* tetragonal Ca2TaCo4Si3 [P-4m2]: DFT (PBEsol) volume 15.1 Å³/atom
* ZnHfNbC [P2/m], on the lattice of MgHfNbC: MACE-MPA-0 (machine-learned potential) shear modulus (Hill average) 50.20 GPa, Young's modulus (Hill average) 124.6 GPa, Poisson's ratio (Hill average) 0.241, longitudinal speed of sound in a polycrystal 4.182 km/s, transverse speed of sound in a polycrystal 2.443 km/s, elastic Debye temperature 312.4 K